Relaxed structures from a DFT study of N on O's site near the interface of amorphous Al2O3 on amorphous InGaZn4O7

They can include metastable forms and reference structures, such as a clean host or a free molecule. Learned potentials proposed many of the starting structures, and made any amorphous part.

A periodic cell (Al52Ga11In11NO154Zn44, charge +3), relaxed in r2SCAN:
273
Lattice="11 0 0 0 11 0 0 0 25.5228" pbc="T T T"
O 2.176 0.307 0.003
Al 3.619 1.336 0.006
Zn 0.552 1.344 0.123
O 5.572 3.966 0.141
Zn 3.58 4.351 0.07
Zn 2.396 6.82 0.13
Al 10.637 4.61 0.328
O 8.522 7.647 0.294
Zn 5.064 8.646 0.348
Ga 6.665 0.497 0.485
In 7.35 5.736 0.496
Zn 10.538 7.905 0.451
O 7 9.718 0.58
O 3.18 8.775 0.746
Zn 8.606 2.382 1.338
O 2.951 5.592 1.435
O 5.976 7.177 1.422
O 3.949 1.902 1.663
O 10.411 1.63 1.772
O 7.742 4.102 2.009
O 6.89 1.414 2.081
In 7.683 8.468 2.142
In 5.694 3.207 2.246
O 10.729 4.551 2.151
O 0.731 7.637 2.165
Zn 4.401 6.541 2.379
Zn 1.293 5.78 2.534
Zn 2.299 8.862 2.528
Zn 10.659 10.941 2.659
O 9.482 9.449 2.902
Ga 3.019 0.961 2.968
O 1.634 10.676 2.969
Zn 0.301 2.795 3.138
O 4.823 4.869 3.278
O 8.468 6.873 3.319
In 8.948 4.775 3.617
Zn 10.462 7.825 3.638
O 3.71 7.922 3.603
O 6.907 9.668 3.674
O 4.357 0.001 3.779
Zn 6.287 0.65 3.793
O 2.124 2.415 3.78
O 5.476 2.497 4.345
O 1.896 5.481 4.422
Zn 5.166 9.012 4.367
In 3.373 3.874 4.577
Ga 8.651 10.129 4.56
O 10.281 0.235 4.71
O 10.192 3.36 4.712
Zn 5.694 5.723 4.796
O 0.88 8.437 4.965
Zn 1.054 10.393 4.969
Zn 2.558 7.319 5.095
O 7.5 4.942 5.194
O 9.97 6.304 5.246
Ga 8.109 7.022 5.231
O 7.68 0.548 5.374
O 6.297 7.393 5.469
Zn 4.245 0.572 5.639
O 8.91 8.695 5.717
In 0.366 4.842 5.776
Zn 9.446 1.64 5.875
O 4.601 4.633 6.048
In 6.435 3.228 6.12
O 2.393 0.17 6.151
O 4.968 9.767 6.167
O 1.786 3.573 6.662
In 10.678 7.972 6.695
O 3.324 7.633 6.843
Zn 6.57 10.814 6.807
Zn 1.557 1.656 6.937
O 5.371 1.486 7.001
Zn 5.4 8.124 7.158
O 8.289 2.61 7.255
Zn 2.952 9.575 7.312
O 10.763 1.301 7.5
O 0.603 6.158 7.503
Zn 4.45 5.159 7.872
O 0.983 9.103 7.853
O 8.779 7.399 7.961
O 6.06 3.95 8.2
Zn 2.204 7.036 8.298
O 6.582 9.687 8.359
Zn 4.213 1.258 8.546
Zn 9.866 2.645 8.538
Ga 1.886 3.854 8.514
O 5.517 6.737 8.531
Zn 7.014 5.465 8.594
Zn 0.278 10.731 8.582
Zn 6.987 2.312 8.737
O 2.529 2.161 8.9
N 8.644 6.345 8.928
O 3.823 10.377 8.898
Zn 10.516 5.759 9.097
O 2.999 5.135 9.16
O 0.203 3.911 9.347
In 8.175 8.97 9.362
O 9.639 10.371 9.623
O 5.736 1.397 9.923
O 2.783 7.66 10.03
O 8.616 2.243 10.08
O 8.103 7.012 10.142
Zn 5.646 10.343 10.059
Zn 4.87 7.344 10.207
O 1.21 0.02 10.295
O 10.882 6.907 10.561
In 2.89 9.728 10.691
Ga 8.71 0.517 10.804
In 2.164 1.75 11.005
O 7.405 10.249 11.12
Zn 3.559 5.043 11.236
O 6.583 3.905 11.332
Ga 1.481 7.26 11.287
O 4.862 8.961 11.256
Ga 5.409 2.433 11.408
Ga 8.348 3.518 11.443
Zn 0.431 4.469 11.437
Zn 10.868 10.024 11.437
O 3.74 3.167 11.523
O 9.545 4.848 11.696
O 3.575 0.4 11.797
Zn 9.279 6.966 11.763
O 4.989 6.206 11.858
O 1.868 5.664 12.147
O 1.353 8.904 12.071
O 9.853 0.501 12.196
O 0.754 2.723 12.177
O 9.517 8.737 12.558
Zn 6.463 5.359 12.763
O 8.44 2.519 12.997
Zn 4.822 7.896 12.966
Zn 7.828 9.633 12.992
O 5.693 1.576 13.112
Ga 10.259 2.022 13.219
Al 4.173 0.508 13.426
O 8.076 6.276 13.506
Zn 0.087 8.601 13.697
Zn 9.69 5.287 13.796
O 3.071 7.506 13.842
O 6.456 8.365 14.033
Zn 4.356 3.249 14.104
Al 2.083 6.027 14.069
O 0.248 6.657 14.147
Ga 7.066 2.373 14.211
Zn 1.668 2.641 14.191
O 3.28 1.625 14.338
O 6.215 4.083 14.301
O 2.768 4.369 14.262
O 4.292 9.94 14.299
O 0.312 1.216 14.42
O 10.481 3.696 14.372
O 7.266 10.69 14.555
O 1.3 9.607 14.845
Al 7.637 7.32 14.931
Al 2.917 8.885 14.935
Al 5.859 9.777 15.229
Al 0.411 10.969 15.579
O 7.811 1.883 15.809
O 9.15 7.793 15.767
O 1.802 5.992 15.941
O 9.739 10.396 15.922
Al 8.165 0.176 15.988
O 4.343 5.684 15.985
Al 0.165 6.727 16.004
Al 10.767 3.753 16.107
Al 5.911 4.79 16.053
O 6.819 6.389 16.146
O 4.645 3.241 16.156
Al 2.976 4.417 16.16
O 1.497 3.232 16.251
O 5.37 0.153 16.52
O 10.112 5.4 16.529
O 3.229 8.383 16.581
O 6.476 8.909 16.653
O 7.405 4.163 16.971
O 0.362 8.186 17.044
Al 9.757 8.948 16.961
O 0.891 0.517 17.094
Al 4.86 1.768 17.108
O 9.853 2.863 17.247
Al 3.541 6.49 17.402
Al 1.621 1.978 17.541
Al 8.594 5.335 17.537
Al 7.96 2.535 17.558
O 7.763 0.018 17.726
Al 6.447 7.451 17.754
Al 1.949 8.642 17.816
O 3.297 1.517 17.916
O 3.071 4.725 17.919
Al 6.112 10.243 17.961
O 6.177 2.329 18.212
O 5.062 6.523 18.396
O 7.815 6.595 18.509
O 2.438 7.184 18.611
O 9.487 9.421 18.651
O 2.239 10.024 18.83
O 1.101 2.928 18.927
O 5.96 8.803 19.022
O 8.791 1.9 19.113
Al 10.209 3.058 19.113
O 9.193 4.569 19.091
Al 8.956 0.136 19.246
Al 3.34 0.337 19.244
O 5.103 0.123 19.302
Al 2.505 4.18 19.473
Al 5.738 3.096 19.721
O 6.46 4.692 20.044
O 3.93 3.095 20.084
O 1.127 5.282 20.051
Al 8.185 5.618 20.131
Al 5.192 5.929 20.058
O 0.725 8.4 20.133
Al 9.998 8.505 20.059
O 10.681 0.238 20.258
Al 2.007 6.952 20.311
Al 1.192 10.131 20.407
O 9.312 7.001 20.452
Al 5.019 8.654 20.527
O 3.567 5.578 20.617
O 7.758 10.784 20.553
Al 6.11 0.336 20.845
O 2.451 0.421 20.787
O 3.29 8.345 20.949
O 10.531 3.015 20.955
O 5.888 2.056 21.144
O 5.843 7.174 21.158
Al 0.564 4.358 21.413
O 5.29 9.978 21.642
Al 10.744 1.409 21.674
O 9.517 9.175 21.654
Al 4.226 2.608 21.822
O 8.374 5.532 22.001
O 2.173 3.767 22.056
O 1.809 6.628 22.119
Al 9.01 7.285 22.178
Al 8.389 10.456 22.236
O 0.95 10.056 22.362
O 9.238 1.091 22.529
Al 3.272 5.345 22.484
Al 2.345 0.31 22.58
Al 2.941 8.09 22.709
O 3.951 1.143 22.788
O 4.679 4.069 22.772
O 6.83 0.307 22.99
O 1.059 1.607 22.966
O 10.79 4.806 22.965
Al 5.94 7.246 23.031
O 7.628 7.903 23.032
O 4.178 6.854 23.141
Al 8.958 4.557 23.302
O 10.398 7.482 23.289
O 7.543 3.364 23.354
Al 10.602 9.3 23.372
Al 5.068 10.559 23.372
Al 7.892 1.647 23.518
O 3.254 9.843 23.488
Al 0.775 6.36 23.628
Al 1.639 3.28 23.774
Al 6.018 4.188 23.901
O 8.945 9.908 23.921
O 2.298 5.123 24.103
O 6.468 5.862 24.097
O 5.754 8.862 24.089
O 1.89 7.885 24.177
Al 7.701 8.836 24.583
O 3.026 2.743 24.747
Al 2.1 9.557 24.998
O 5.055 0.399 25.088
O 0.403 3.2 25.124
O 9.031 4.737 25.092
O 0.277 9.543 25.1
O 8.019 1.485 25.247
O 0.349 6.157 25.431

A periodic cell (Al52Ga11In11NO154Zn44, charge +5), relaxed in r2SCAN:
273
Lattice="11 0 0 0 11 0 0 0 25.5228" pbc="T T T"
O 2.202 0.301 0.009
Zn 0.565 1.314 0.097
O 5.599 3.965 0.119
Zn 2.394 6.847 0.184
Al 10.666 4.592 0.314
O 8.546 7.639 0.285
Zn 5.079 8.611 0.321
Zn 10.553 7.884 0.371
Ga 6.682 0.484 0.457
In 7.367 5.718 0.468
O 7.026 9.71 0.591
O 3.214 8.777 0.743
Zn 8.645 2.343 1.327
O 3.02 5.567 1.421
O 5.991 7.15 1.387
O 3.997 1.865 1.649
O 10.435 1.573 1.786
O 7.753 4.043 1.978
O 6.898 1.387 2.079
O 10.778 4.519 2.148
O 0.846 7.583 2.112
In 7.695 8.439 2.123
In 5.691 3.169 2.186
Zn 4.476 6.461 2.378
Zn 1.381 5.709 2.518
Zn 2.388 8.841 2.53
Zn 10.7 10.871 2.646
Ga 3.074 0.921 2.946
O 9.53 9.358 2.94
O 1.679 10.649 2.953
Zn 0.36 2.74 3.119
O 4.861 4.78 3.336
O 8.294 6.789 3.28
In 8.997 4.75 3.524
Zn 10.585 7.77 3.543
O 3.801 7.866 3.593
Zn 6.301 0.511 3.698
O 6.965 9.595 3.731
O 2.177 2.366 3.779
O 4.381 10.887 3.755
O 5.364 2.334 4.397
O 1.995 5.433 4.423
Zn 5.206 8.94 4.43
Ga 8.707 10.072 4.578
O 10.349 0.138 4.74
O 10.215 3.312 4.699
In 3.43 3.787 4.677
Zn 5.774 5.644 4.802
O 1.022 8.455 4.869
Zn 1.203 10.428 4.938
O 10.048 6.329 4.999
Zn 2.639 7.271 5.045
O 7.574 4.834 5.131
Ga 8.127 6.971 5.169
O 7.736 0.53 5.371
O 6.316 7.32 5.533
Zn 4.375 0.622 5.589
In 0.385 4.834 5.689
Zn 9.533 1.611 5.824
O 8.879 8.637 5.804
In 6.588 3.093 5.934
O 2.527 0.205 6.16
O 4.818 4.468 6.175
O 5.025 9.758 6.231
In 10.758 8.059 6.497
O 1.802 3.541 6.573
O 3.406 7.51 6.826
Zn 6.677 10.736 6.816
Zn 1.558 1.617 6.953
O 5.558 1.505 7.113
O 8.253 2.606 7.242
Zn 5.695 8.118 7.28
Zn 3.129 9.56 7.256
O 0.457 6.24 7.357
O 10.741 1.288 7.494
Zn 4.305 5.683 7.539
O 8.281 6.662 7.667
O 1.032 9.133 7.736
Zn 2.039 7.122 8.197
N 8.631 5.662 8.319
Ga 1.973 3.891 8.422
O 6.714 9.554 8.371
Zn 4.212 1.246 8.523
Zn 9.894 2.663 8.533
Zn 7.048 2.038 8.605
Zn 0.188 10.662 8.56
O 7.761 4.861 8.718
O 5.428 6.733 8.728
O 2.542 2.173 8.821
O 2.911 5.334 8.839
O 3.861 10.369 8.925
Zn 10.528 5.763 9.018
O 0.256 3.938 9.28
O 9.541 10.274 9.632
In 8.095 8.795 9.694
O 5.743 1.485 9.881
O 8.608 2.235 10.033
O 2.504 7.767 9.955
Zn 6.403 5.745 10.104
Zn 5.583 10.28 10.051
O 1.133 0.067 10.244
Zn 4.386 7.33 10.226
O 10.57 7.108 10.342
O 7.603 7.125 10.662
In 2.78 9.781 10.709
Ga 8.638 0.514 10.772
In 2.129 1.796 10.921
O 7.277 10.33 11.15
O 6.561 4.041 11.217
Ga 1.184 7.321 11.167
O 3.696 3.236 11.326
Ga 8.337 3.562 11.348
O 4.696 8.939 11.259
Ga 5.362 2.509 11.359
Zn 0.384 4.429 11.357
Zn 10.79 10.087 11.441
O 9.526 4.895 11.644
O 3.543 0.46 11.747
Zn 9.114 6.975 11.838
O 4.974 6.162 11.89
O 1.224 8.925 12.04
O 0.734 2.727 12.134
Zn 3.457 4.965 12.055
O 1.644 5.774 12.088
O 9.766 0.552 12.17
O 9.443 8.79 12.558
O 8.404 2.626 12.943
Zn 6.463 5.451 12.942
Zn 4.813 7.95 12.97
Zn 7.766 9.665 13.009
O 5.664 1.662 13.052
Ga 10.216 2.058 13.191
Al 4.152 0.547 13.377
O 8.08 6.295 13.611
Zn 0.006 8.691 13.708
Zn 9.683 5.296 13.814
O 3.027 7.538 13.806
O 2.803 4.483 14.049
Al 1.942 6.131 14.049
O 6.435 8.394 14.046
Zn 1.634 2.668 14.142
O 0.155 6.751 14.127
Ga 7.07 2.385 14.191
Zn 4.375 3.227 14.242
O 3.253 1.671 14.284
O 10.517 3.715 14.338
O 6.199 4.096 14.329
O 4.274 9.986 14.275
O 0.288 1.22 14.351
O 7.218 10.759 14.54
O 1.286 9.644 14.82
Al 2.896 8.914 14.916
Al 7.623 7.388 15.005
Al 5.831 9.825 15.247
Al 0.397 0.008 15.549
O 7.834 1.919 15.781
O 9.171 7.811 15.809
O 1.685 5.949 15.854
O 9.728 10.416 15.893
Al 8.155 0.203 15.977
O 4.308 5.716 15.966
Al 0.065 6.786 15.987
Al 10.784 3.791 16.087
Al 5.898 4.821 16.106
O 1.535 3.258 16.173
O 4.642 3.275 16.202
Al 2.919 4.514 16.15
O 6.777 6.425 16.164
O 5.368 0.172 16.528
O 10.076 5.412 16.493
O 3.227 8.387 16.552
O 6.538 8.941 16.634
O 7.406 4.187 16.976
O 0.371 8.218 17.038
Al 9.772 9 16.981
O 0.892 0.566 17.05
Al 4.877 1.789 17.148
O 9.875 2.889 17.221
Al 3.603 6.53 17.441
Al 1.646 2.009 17.506
Al 7.982 2.555 17.553
Al 8.606 5.34 17.554
O 7.777 0.061 17.717
Al 6.48 7.481 17.771
Al 1.958 8.663 17.81
O 3.304 1.534 17.91
O 3.046 4.788 17.898
Al 6.136 10.276 17.971
O 6.205 2.351 18.219
O 5.115 6.506 18.396
O 7.848 6.619 18.508
O 2.478 7.222 18.612
O 9.493 9.452 18.66
O 2.245 10.054 18.807
O 1.122 2.973 18.875
O 5.948 8.819 18.999
O 8.821 1.927 19.1
Al 10.242 3.077 19.099
O 9.222 4.585 19.088
Al 3.353 0.355 19.241
O 5.121 0.153 19.297
Al 8.98 0.166 19.256
Al 2.528 4.21 19.46
Al 5.77 3.113 19.736
O 3.954 3.121 20.056
O 6.5 4.705 20.056
O 1.152 5.302 20.05
Al 8.22 5.629 20.141
Al 5.229 5.936 20.074
O 0.743 8.416 20.112
Al 10.015 8.523 20.06
O 10.699 0.251 20.252
Al 2.025 6.975 20.311
Al 1.21 10.145 20.399
O 9.336 7.017 20.454
Al 5.027 8.669 20.525
O 7.773 10.799 20.546
O 3.594 5.595 20.605
O 2.466 0.438 20.78
Al 6.128 0.358 20.855
O 10.573 3.02 20.935
O 3.301 8.361 20.947
O 5.87 7.198 21.149
O 5.89 2.072 21.153
Al 0.6 4.362 21.406
O 5.303 9.993 21.633
Al 10.766 1.418 21.668
O 9.546 9.187 21.66
Al 4.205 2.626 21.81
O 2.215 3.753 22.038
O 8.421 5.534 22.002
O 1.833 6.638 22.116
Al 9.045 7.286 22.184
Al 8.408 10.462 22.232
O 0.975 10.059 22.352
O 9.26 1.096 22.521
Al 3.3 5.357 22.474
Al 2.363 0.312 22.574
Al 2.962 8.096 22.712
O 3.96 1.153 22.785
O 4.697 4.08 22.759
O 6.848 0.314 22.977
O 1.075 1.608 22.965
O 10.833 4.791 22.968
Al 5.968 7.254 23.021
O 7.657 7.904 23.027
O 4.206 6.863 23.13
O 7.577 3.366 23.344
Al 8.997 4.55 23.297
O 10.43 7.486 23.302
Al 10.623 9.313 23.359
Al 5.084 10.565 23.361
Al 7.915 1.65 23.508
O 3.275 9.845 23.487
Al 0.817 6.357 23.628
Al 1.652 3.276 23.764
Al 6.049 4.188 23.868
O 8.965 9.917 23.922
O 2.318 5.118 24.085
O 6.492 5.861 24.075
O 5.786 8.87 24.081
O 1.919 7.878 24.189
Al 7.724 8.838 24.574
O 3.038 2.743 24.746
Al 2.127 9.557 24.995
O 5.078 0.398 25.07
O 0.418 3.176 25.125
O 9.06 4.734 25.09
O 0.299 9.551 25.096
O 8.035 1.479 25.241
O 0.381 6.137 25.428
Al 3.639 1.331 25.502
Zn 3.614 4.377 25.52

A periodic cell (Al52Ga11In11NO154Zn44, charge +4, net moment 1 μB), relaxed in r2SCAN:
273
Lattice="11 0 0 0 11 0 0 0 25.5228" pbc="T T T"
Zn 0.555 1.301 0.129
O 5.601 3.957 0.12
Zn 2.334 6.873 0.248
Al 10.654 4.572 0.312
O 8.537 7.611 0.266
Zn 5.068 8.595 0.315
Zn 10.533 7.872 0.358
Ga 6.672 0.457 0.458
In 7.345 5.67 0.469
O 7.019 9.683 0.581
O 3.207 8.787 0.753
Zn 8.634 2.293 1.352
O 3.009 5.557 1.416
O 5.978 7.118 1.357
O 3.993 1.851 1.647
O 10.429 1.539 1.812
O 7.757 4.001 1.982
O 6.889 1.345 2.08
O 10.783 4.491 2.138
O 0.864 7.561 2.09
In 7.687 8.379 2.104
In 5.694 3.143 2.22
Zn 4.467 6.458 2.373
Zn 1.38 5.673 2.532
Zn 2.385 8.846 2.552
Zn 10.678 10.845 2.703
O 9.523 9.306 2.95
Ga 3.078 0.92 2.958
O 1.673 10.654 2.963
Zn 0.37 2.723 3.13
O 4.869 4.796 3.323
O 8.307 6.734 3.262
In 9.012 4.697 3.528
Zn 10.596 7.723 3.53
O 3.802 7.86 3.591
Zn 6.314 0.467 3.712
O 6.934 9.481 3.696
O 2.187 2.369 3.777
O 4.381 10.893 3.772
O 5.385 2.376 4.367
O 1.999 5.417 4.415
Zn 5.199 8.925 4.452
Ga 8.665 9.958 4.588
O 10.236 3.284 4.702
In 3.448 3.783 4.683
O 10.329 0.049 4.788
Zn 5.789 5.642 4.793
O 1.036 8.449 4.828
O 10.078 6.287 4.971
Zn 2.638 7.246 5.039
Zn 1.214 10.425 4.961
O 7.597 4.824 5.139
O 7.678 0.413 5.249
Ga 8.153 6.885 5.163
Zn 4.363 0.621 5.604
O 6.365 7.279 5.588
In 0.399 4.817 5.707
Zn 9.525 1.516 5.835
O 8.889 8.54 5.852
In 6.561 3.099 5.987
O 2.511 0.219 6.168
O 4.816 4.495 6.154
O 5.046 9.772 6.232
In 10.822 8.085 6.49
O 1.845 3.567 6.586
O 3.378 7.534 6.804
Zn 6.698 10.877 6.86
Zn 1.582 1.65 6.986
O 5.436 1.524 7.072
O 8.151 2.192 7.114
O 0.524 6.278 7.336
Zn 5.751 8.233 7.272
Zn 3.133 9.567 7.266
O 10.764 1.395 7.532
Zn 4.353 5.75 7.499
O 1.037 9.197 7.735
N 8.51 4.535 8.098
O 8.698 5.845 8.223
Zn 2.107 7.104 8.239
Zn 9.812 2.831 8.426
Ga 2 3.935 8.445
O 7.178 4.271 8.382
O 6.774 9.646 8.382
Zn 4.197 1.268 8.547
O 5.464 6.857 8.648
Zn 0.206 10.745 8.557
Zn 7.02 2.206 8.686
O 3.011 5.338 8.833
O 2.538 2.208 8.857
O 3.879 10.379 8.921
Zn 10.527 5.891 8.989
O 0.294 4.06 9.278
Zn 6.841 5.843 9.535
O 9.582 10.319 9.647
In 8.113 8.88 9.75
O 5.719 1.508 9.905
O 8.635 2.29 10.041
O 2.586 7.731 9.996
Zn 5.603 10.333 10.065
O 1.18 0.06 10.241
Zn 4.537 7.255 10.299
O 10.591 7.171 10.371
O 7.578 7.17 10.655
In 2.83 9.761 10.703
Ga 8.684 0.578 10.767
In 2.135 1.792 10.947
Ga 1.223 7.331 11.18
O 7.313 10.399 11.167
O 6.569 4.063 11.261
Zn 0.381 4.439 11.301
O 4.757 8.956 11.256
Ga 5.381 2.561 11.377
O 3.689 3.233 11.401
Ga 8.329 3.581 11.382
Zn 10.822 10.101 11.421
O 9.524 4.921 11.641
O 3.537 0.447 11.771
Zn 9.117 6.994 11.821
O 4.89 6.217 11.992
O 1.247 8.94 12.046
O 0.742 2.756 12.143
Zn 3.439 4.983 12.055
O 1.624 5.778 12.115
O 9.814 0.574 12.167
O 9.437 8.81 12.553
Zn 6.464 5.462 12.813
O 8.418 2.624 12.964
Zn 4.79 7.974 12.997
Zn 7.773 9.7 13.018
O 5.663 1.681 13.075
Ga 10.232 2.08 13.195
Al 4.153 0.565 13.391
O 8.066 6.303 13.583
Zn 0.013 8.71 13.69
Zn 9.682 5.318 13.781
O 2.992 7.566 13.832
Zn 1.64 2.695 14.142
O 2.787 4.495 14.091
Al 1.927 6.146 14.058
O 0.142 6.774 14.139
O 6.434 8.417 14.056
Ga 7.064 2.43 14.199
Zn 4.376 3.25 14.215
O 3.252 1.685 14.303
O 10.513 3.748 14.342
O 6.198 4.136 14.312
O 4.263 9.999 14.29
O 0.284 1.26 14.385
O 7.215 10.768 14.555
O 1.268 9.669 14.833
Al 2.877 8.939 14.931
Al 7.615 7.382 14.976
Al 5.826 9.833 15.247
Al 0.384 0.031 15.563
O 7.816 1.937 15.793
O 9.146 7.829 15.807
O 1.673 5.969 15.87
O 9.716 10.44 15.905
Al 8.142 0.224 15.984
O 4.302 5.74 15.971
Al 0.053 6.802 15.989
Al 10.776 3.815 16.088
Al 2.916 4.526 16.139
Al 5.891 4.844 16.075
O 1.522 3.276 16.185
O 4.637 3.295 16.188
O 6.783 6.441 16.169
O 5.358 0.192 16.528
O 10.063 5.434 16.508
O 3.207 8.405 16.566
O 6.487 8.953 16.651
O 7.389 4.204 16.972
O 0.35 8.232 17.044
Al 9.752 9.014 16.976
O 0.878 0.576 17.071
Al 4.866 1.809 17.133
O 9.866 2.906 17.22
Al 3.584 6.542 17.438
Al 1.634 2.025 17.504
Al 8.582 5.362 17.547
Al 7.97 2.58 17.551
O 7.761 0.055 17.721
Al 6.462 7.494 17.771
Al 1.937 8.668 17.817
O 3.294 1.547 17.904
O 3.04 4.793 17.895
Al 6.112 10.283 17.969
O 6.193 2.361 18.216
O 5.093 6.53 18.403
O 7.824 6.628 18.521
O 2.455 7.224 18.616
O 9.479 9.454 18.662
O 2.233 10.059 18.813
O 1.111 2.979 18.882
O 5.947 8.832 19.016
O 8.81 1.929 19.09
Al 10.228 3.085 19.092
O 9.198 4.588 19.082
Al 8.961 0.168 19.249
Al 3.337 0.367 19.235
O 5.103 0.16 19.297
Al 2.517 4.215 19.455
Al 5.752 3.113 19.735
O 3.938 3.118 20.053
O 6.481 4.706 20.056
O 1.139 5.303 20.055
Al 8.204 5.631 20.138
Al 5.214 5.938 20.069
O 0.731 8.419 20.115
Al 10.003 8.522 20.058
O 10.686 0.251 20.253
Al 2.013 6.976 20.314
Al 1.198 10.15 20.399
O 9.332 7.013 20.453
Al 5.017 8.667 20.529
O 7.763 10.805 20.549
O 3.582 5.591 20.604
O 2.455 0.442 20.78
Al 6.113 0.356 20.849
O 10.554 3.019 20.932
O 3.293 8.355 20.954
O 5.86 7.194 21.149
O 5.873 2.07 21.152
Al 0.591 4.352 21.405
O 5.291 9.993 21.632
Al 10.753 1.418 21.666
O 9.535 9.183 21.658
Al 4.184 2.619 21.806
O 2.207 3.742 22.032
O 8.414 5.526 21.997
O 1.825 6.635 22.119
Al 9.041 7.277 22.183
Al 8.397 10.458 22.232
O 0.965 10.056 22.352
O 9.253 1.089 22.526
Al 3.288 5.346 22.474
Al 2.351 0.308 22.575
Al 2.958 8.082 22.721
O 3.948 1.147 22.787
O 4.684 4.069 22.757
O 6.84 0.307 22.982
O 1.065 1.606 22.956
O 10.822 4.78 22.966
Al 5.961 7.238 23.019
O 7.65 7.893 23.02
O 4.199 6.846 23.128
O 7.567 3.352 23.34
Al 8.985 4.54 23.293
O 10.429 7.479 23.298
Al 10.614 9.306 23.356
Al 5.074 10.557 23.361
Al 7.908 1.639 23.517
O 3.264 9.835 23.485
Al 0.816 6.343 23.633
Al 1.645 3.265 23.766
Al 6.037 4.172 23.864
O 8.955 9.904 23.92
O 2.3 5.1 24.078
O 6.491 5.842 24.062
O 5.773 8.856 24.071
O 1.92 7.862 24.203
Al 7.714 8.82 24.569
O 3.036 2.74 24.747
Al 2.12 9.551 24.997
O 5.067 0.384 25.068
O 0.408 3.154 25.125
O 9.05 4.716 25.084
O 0.291 9.538 25.091
O 8.028 1.459 25.246
O 0.36 6.121 25.423
O 2.191 0.298 25.518
Al 3.632 1.325 25.503
Zn 3.609 4.382 25.517
